DFT results

crystal  space group  case  theory  ionization energy [eV]
trigonal Be3MgO4 (11-20)  P3m1, #156  thickness t = 4.3 Å  HSE06@PBE  7.27